Compound; Space group; System; Functional; Remark; Result; observed
Bi2Se3; P21/m; holes; HSE06 + spin-orbit coupling; -; "highest power factor over relaxation time (300 K) 15 ×10¹⁰ W/(m K² s); highest power factor over relaxation time (600 K) 29 ×10¹⁰ W/(m K² s); highest power factor over relaxation time (900 K) 41 ×10¹⁰ W/(m K² s)"; -
lecontite (NH4NaSO4·2H2O); -; -; r²SCAN and r²SCAN+rVV10; -; "electronic permittivity 2.16; ionic permittivity 2.73; refractive index 1.47; birefringence 0.024; reflectance below the gap 0.036; electronic polarisability 10.4 Å³ per formula unit"; refractive index = 1.44 (lecontite, at 589 nm, least principal value)
GdFeO3-type BiRhO3; -; electron carriers; HSE06 + spin-orbit coupling; -; "Seebeck coefficient at 600 K (doping 1e+18 per cm³) -698 μV/K; Seebeck coefficient at 600 K (doping 1e+19 per cm³) -500 μV/K; Seebeck coefficient at 600 K (doping 1e+20 per cm³) -305 μV/K; Seebeck coefficient at 600 K (doping 1e+21 per cm³) -139 μV/K"; -
rhombohedral Bi2Te3; R-3m; -; HSE06 + spin-orbit coupling; -; "undoped conductivity over relaxation time (300 K) 0.43 ×10¹⁸ per Ω m s; undoped conductivity over relaxation time (600 K) 2.8 ×10¹⁸ per Ω m s; undoped conductivity over relaxation time (900 K) 6.4 ×10¹⁸ per Ω m s"; -
KCu2VS4; Ama2; -; r2SCAN; -; "highest phonon frequency 497 cm-1; highest longitudinal phonon frequency at gamma 497 cm-1; mean phonon frequency 214 cm-1; Debye temperature of the mean phonon frequency 410 K; widest phonon gap 84 cm-1; zero point energy 39.8 meV/atom"; -
Na3AgO2; Ibam; -; r2SCAN; -; theoretical least direct gap 1.70 eV; -
Ag5AuF8; I-4; -; r2SCAN; -; "mean phonon frequency (Ag) 78 cm-1; mean phonon frequency (Au) 133 cm-1; mean phonon frequency (F) 242 cm-1"; -
K2B12H12; Fm-3; -; r2SCAN; -; "mean on site force constant (K) 21 N/m; mean on site force constant (B) 446 N/m; mean on site force constant (H) 152 N/m"; -
CaGaF5; C2/c; -; r2SCAN; -; "rms displacement along one axis at 0 K (Ca) 0.047 Å; rms displacement along one axis at 0 K (Ga) 0.037 Å; rms displacement along one axis at 0 K (F) 0.069 Å"; -
Ga2Al2Sb2O9; Pbam; 600 K; r2SCAN; -; "cubic forces at classical thermal displacements percent of harmonic 19; four phonon percent of heat carrying phonons scattering 25; tunnelling percent of conductivity 28"; -
Ba5Sb4; Cmce; holes; r²SCAN + spin-orbit coupling; The undoped crystal's own electrons and holes change the coefficient by 10 μV/K or more up to 10¹⁹ per cm³ at 600 K and up to 10²⁰ at 900 K, and the second set's often at heavier doping and lower temperature too. Those values hang on the gap, and on giving electrons and holes the same relaxation time. r2SCAN usually makes a gap too narrow. HSE06 gives these bands a gap of 0.69 eV; "Seebeck coefficient at 600 K (doping 1e+18 per cm³) 195 μV/K; Seebeck coefficient at 600 K (doping 1e+19 per cm³) 323 μV/K; Seebeck coefficient at 600 K (doping 1e+20 per cm³) 178 μV/K; Seebeck coefficient at 600 K (doping 1e+21 per cm³) 18 μV/K"; -
NbS3-I; -; holes; r²SCAN + spin-orbit coupling; The undoped crystal's own electrons and holes change the coefficient by 10 μV/K or more up to 10¹⁹ per cm³ at 600 K and up to 10²⁰ at 900 K, and the second set's often at heavier doping and lower temperature too. Those values, of which some even have their sign reversed, hang on the gap, and on giving electrons and holes the same relaxation time. r2SCAN usually makes a gap too narrow. HSE06 gives these bands a gap of 1.09 eV; "Seebeck coefficient at 900 K (doping 1e+18 per cm³) -240 μV/K; Seebeck coefficient at 900 K (doping 1e+19 per cm³) -204 μV/K; Seebeck coefficient at 900 K (doping 1e+20 per cm³) 182 μV/K; Seebeck coefficient at 900 K (doping 1e+21 per cm³) 178 μV/K"; -
Mg4Sb2O9; P-3c1; -; r2SCAN; -; "vibrational free energy (50 K) 75 meV/atom; vibrational free energy (100 K) 74 meV/atom; vibrational free energy (200 K) 69 meV/atom; vibrational free energy (298 K) 56 meV/atom; vibrational free energy (600 K) -15 meV/atom; vibrational free energy (1000 K) -165 meV/atom"; -
V3O7; C2/c; -; r²SCAN+U; -; "mean on site force constant (V) 566 N/m; mean on site force constant (O) 260 N/m"; -
ZnGeAs2; P-4m2; -; r2SCAN; -; formation energy -0.20 eV/atom; ZnGeAs2 (I-42d): formation enthalpy = -73.2 kJ/mol
Ta2PdSe2S4; C2/m; -; r²SCAN + spin-orbit coupling; The undoped crystal's own electrons and holes change the coefficient by 10 μV/K or more up to 10²⁰ per cm³ at 300 K, up to 10²⁰ at 600 K and up to 10²¹ at 900 K, and the second set's often at heavier doping and lower temperature too. Those values, of which some even have their sign reversed, hang on the overlap, and on giving electrons and holes the same relaxation time. r2SCAN can close a real gap. HSE06 gives these bands no gap; "undoped Seebeck coefficient (third, 300 K) -43 μV/K; undoped Seebeck coefficient (third, 600 K) -74 μV/K; undoped Seebeck coefficient (third, 900 K) -93 μV/K"; -